| Compound | Space group | System | Theory | Remark | Result |
|---|---|---|---|---|---|
| InGa3N4 | I-42m | (100) surface, 11.6 Å film | HSE | - | E_surf 2.3 J/m2 |
| CaMgSn₆ | P4/mmm | v_{Sn} (q = 0) (next to 2 Ca, 2 Mg and 8 Sn), calculated in a cell of 32 atoms | GGA-PBEsol | - | electronic DOS in a window of about ±0.4 eV centered on the Fermi energy 0.479 states/eV per atom |
| Ta₅Mo₄Pt | P4/mmm | (110) facet, slab thickness = 6.8 Å | r²SCAN+SOC | - | work function Φ 4.7 eV |
| ScRhCuAl | F4̄3m | - | PBEsol+DMFT | - | theoretical VBM–CBM gap 0.0 eV |
| LiScPdGe | F4̄3m | - | TPSS | - | theoretical lowest direct band-gap energy E_dir 1.072 eV |
| Zr₂AlC | R3̄m | - | MACE-MPA-0 (machine-learned potential) | - | cell volume per atom 17 Å^3/atom |
| Ra₂LaOsO₆ | Fm3̄m | (110) facet, slab thickness = 9.1 Å | GGA-PBEsol | not the ground state; doubtful | work function Φ 3.0 eV |
| Mg₄Co | C2/c | (001) facet, slab thickness = 15.6 Å | MACE-MPA-0 (machine-learned potential) | - | E_surf 0.7 J/m2 |
| ScMn2Al5 | I4/mmm | neutral Sc vacancy, 32-atom cell, from the pure elements | GGA-PBEsol | - | E_form 2.6 eV |
| La₄InCl₅ | C2/m | - | r²SCAN | - | electronic DOS in a window of about ±0.4 eV centered on the Fermi energy 0.520 states/eV per atom |
| CaLa₄Ag₅ | P4/mmm | (110) facet, slab thickness = 5.2 Å | GGA-PBEsol | doubtful | electronic DOS in a window of about ±0.2 eV centered on the Fermi energy 1.339 states/eV per atom |
| L12 Ni3Sn | Pm-3m | Ir substituting for Ni, 16.7% Ir | MVS | - | electronic DOS in a window of about ±0.4 eV centered on the Fermi energy 0.947 states/eV per atom |
| WRu2Zn | Fm-3m | - | r²SCAN+SOC | - | formation energy -0.2 eV per atom |
| SrRh₂Zn₂ | I4/mmm | (100) facet, slab thickness = 10.6 Å | r²SCAN | - | E_surf 1.2 J/m2 |
| SrNi₂Ga₂ | - | thin (101)-oriented layer, ~12 Å thick, indexed on the ordered crystal's axes | GGA-PBEsol | - | theoretical VBM–CBM gap 0.0 eV |
| La₃Pt₂Cu₄ | - | thin (001)-oriented layer, ~8 Å thick ({10-11} of the parent hexagonal lattice), outermost Cu replaced by Ni | vdW-DF | - | work function Φ 2.6 eV |
| MgZrNi₂ | Amm2 | (010) facet, slab thickness = 6.7 Å | HSE | - | electronic DOS in a window of about ±0.2 eV centered on the Fermi energy 0.717 states/eV per atom |
| PbSbO₂I | P2₁/m | - | MACE-MPA-0 (machine-learned potential) | - | B0 30 GPa |
| WSSe | Pnnm | two-dimensional (2D) nanosheet, 1-layer | rev-vdW-DF2 | - | hole effective mass mh* harmonically averaged over directions 0.441 m_0 |
| SrHfPt | P4/nmm | (100) surface, 4.7 Å film | DFT-LDA | - | electronic DOS in a window of about ±0.2 eV centered on the Fermi energy 0.978 states/eV per atom |
| Cs2NbSeCl5 | I4mm | (100) surface, 10.9 Å film | GAM | - | EA 4.6 eV |
| half-Heusler ZrPdGe | - | (110) facet, slab thickness = 4.3 Å | HSE | - | theoretical VBM–CBM gap 0.7 eV |
| AlB₅P₅As | Pm | v_{P} (q = 0) (site 2 of 5), calculated in a cell of 24 atoms | TASK | - | theoretical E_gap (HOMO-LUMO) 0.000 eV |
| Zr4TiZn | Cmmm | (100) surface, 10.8 Å film | HISS | - | electronic DOS in a window of about ±0.2 eV centered on the Fermi energy 0.930 states/eV per atom |
| La₄Ni₃Sb₈ | Fmm2 | - | rev-vdW-DF2 | - | electronic DOS in a window of about ±0.4 eV centered on the Fermi energy 0.589 states/eV per atom |
| Cd₃ZnS₄ | P3m1 | v_{S} (q = 0) (site 2 of 8), 48-atom cell, chemical potentials of the pure elements | WC | doubtful: it includes the strain energy of another functional's geometry | E_form 3.2 eV |
| TiV6Mn2 | C2/m | - | r²SCAN+rVV10 | - | cell volume per atom 13 Å^3/atom |
| La₂Cu₄Ge₃As | P4mm | Bi_{Ge} (site 1 of 3), on 1 of 9 sublattice sites | r²SCAN | - | electronic DOS in a window of about ±0.4 eV centered on the Fermi energy 0.270 states/eV per atom |
| ScPtZn | P31m | v_{Zn} (q = 0), calculated in a cell of 27 atoms | r²SCAN+D3(BJ) | - | electronic DOS in a window of about ±0.4 eV centered on the Fermi energy 0.622 states/eV per atom |
| AcAuAsH | P3m1 | Pb substituting for Au, 1 in 8 | r²SCAN | - | a 4.508 Å; length of lattice vector c 4.700 Å; d_avg (doped site to nearest atom) 2.706 Å; ΔV_atom/V_atom 2.615 % |
| IrSb2 | P21/c | (001) surface, 12.2 Å film | r²SCAN | - | E_surf 1.1 J/m2 |
| LaCuIrGe2 | I-4m2 | (100) surface, 6.3 Å film | HSE | - | work function Φ 3.6 eV |